{"compound": "β′-AgZn", "space_group": "Pm-3m", "method": "GGA-PBEsol", "remark": "doubtful", "Fermi-surface average of vF [10⁵ m/s]": 14.15}